Formula  Space group  Method  Remark  Mixing enthalpy with respect to C2/m In4SnO8 and C2/m Al4SnO8 [meV per atom]
SnInAl3O8  Cm  HSE06  doubtful: it includes the strain energy of another functional's geometry  16.45